Calculated properties

Task: estimate the DFT (PBEsol) result for a thin film exposing the (101) face of TiBi2 (thickness t ≈ 9 Å).
Answer: electron work function 4.04 eV

Q: What does SG4 give for orthorhombic CaTi2O4 (Cmcm)?
A: The electronic density of states near the Fermi level (within about 0.4 eV) is 0.423 states/eV per atom.

Q: What does HSE06 hybrid DFT give for the point defect Hf_Ti in tetragonal TiIrCo2 (P4/mmm) (1 of 8 replaced)?
A: The electronic density of states near the Fermi level (within about 0.4 eV) is 0.525 states/eV per atom.

Q: What does r²SCAN+SOC give for a two-dimensional (2D) nanosheet of trigonal HfTi2Te6 (P-31m) (2-layer)?
A: The electronic density of states near the Fermi level (within about 0.2 eV) is 0.413 states/eV per atom.

Task: estimate the r²SCAN+D3(BJ) result for a neutral Hf-on-Ti antisite in Hf2TiTe6 (R-3) (36-atom cell).
Answer: average outward movement of the atoms coordinating the defect site 0.071 angstrom and maximum change in position of a host atom 0.072 angstrom

Task: estimate the PET-OMat-S (machine-learned potential) result for the point defect Ge_Ti^0 (site 1 of 2) in orthorhombic Ti3Pt3Ge2Si (Imm2) (36-atom simulation cell, with respect to the elemental phases).
Answer: defect formation energy 2.19 eV

Task: estimate the r²SCAN+SOC result for the (100) surface plane of orthorhombic MgIrP (Pnma) (film thickness 9.5 Å).
Answer: electronic density of states near the Fermi level (within about 0.2 eV) 0.317 states/eV per atom

Q: What does HSE06 hybrid DFT give for the (001) surface plane of orthorhombic NaHF2 (Pnnm) (film thickness 5.2 Å)?
A: The calculated lowest direct bandgap is 8.349 eV.

Task: estimate the SCAN+rVV10 result for YZr4O9 (P1) (remark: doubtful: the average over energy may be far from the value at the Fermi level itself, and can even change the other way).
Answer: electronic density of states near the Fermi level (within about 0.4 eV) 0.293 states/eV per atom

Task: estimate the HSE06 hybrid DFT result for the (100) surface plane of tetragonal Cs2MgSnTe4 (I-42m) (film thickness 9.0 Å).
Answer: electron affinity χ 3.47 eV

Task: estimate the SevenNet-0 (machine-learned potential) result for monoclinic ZrPd6Au2 (C2/m).
Answer: Hill-averaged shear modulus G_H 34.72 GPa, Young's modulus E in the Hill approximation 96.91 GPa, ν_VRH 0.396, polycrystalline longitudinal sound velocity 3.986 km/s, polycrystalline transverse sound velocity 1.657 km/s and θ_D^el 219.7 K

Q: What does r2SCAN meta-GGA give for the (100) surface of MnAuZn2 (I-4m2) (4.0 Å film)?
A: The electron work function is 4.10 eV.